Computed values

Sn2CGe (P63mc), +2% biaxial strain in the (0001) plane, other dimensions held | DFT (PBEsol) | density of states within about 0.2 eV of the Fermi level: 0.194 states/eV per atom | energy relative to the unstrained cell: 8.296 meV/atom | mean in-plane stress, positive in tension: 2.988 GPa
Cu5S4Se (R3m) | DFT (PBE) | density of states within about 0.2 eV of the Fermi level: 0.780 states/eV per atom
ReS2Se2Sn (P3m1) | rev-vdW-DF2 | density of states within about 0.2 eV of the Fermi level: 0.512 states/eV per atom
PdSi2Tl2 (P-3m1) | DFT-LDA | density of states within about 0.2 eV of the Fermi level: 0.348 states/eV per atom
alpha-Ga, (001) in-plane biaxial strain of -3.6% | DFT-LDA | density of states within about 0.2 eV of the Fermi level: 0.226 states/eV per atom
CoTi (P-6m2) | DFT (PBEsol) | density of states within about 0.2 eV of the Fermi level: 1.361 states/eV per atom | mean Fermi velocity: 2.210 10⁵ m/s
CoSc6Te2 (P-62m) | DFT-LDA | density of states within about 0.2 eV of the Fermi level: 1.258 states/eV per atom
AgCu (P3m1), -2.25% biaxial strain in (11-20), no Poisson relaxation | DFT-LDA | density of states within about 0.2 eV of the Fermi level: 0.265 states/eV per atom | mean Fermi velocity: 11.57 10⁵ m/s | mean in-plane stress, positive in tension: -9.073 GPa
PtSi (Pm-3m), 12 GPa | DFT-LDA | density of states within about 0.2 eV of the Fermi level: 0.296 states/eV per atom | mean Fermi velocity: 11.03 10⁵ m/s | enthalpy relative to the Pnma structure: 371.1 meV/atom
AuHgP2Pb (Cm) | PBEsol+D3 | density of states within about 0.2 eV of the Fermi level: 0.340 states/eV per atom
B2 AuMg, 4 GPa | DFT-LDA | density of states within about 0.2 eV of the Fermi level: 0.264 states/eV per atom | mean Fermi velocity: 13.13 10⁵ m/s
WVS2Te2, sheet, on the lattice of WMoS2Te2 | DFT (PBE) | density of states within about 0.2 eV of the Fermi level: 0.585 states/eV per atom | spin polarisation near the Fermi level: -28.45 % | largest spin moment on one atom: 0.331 μB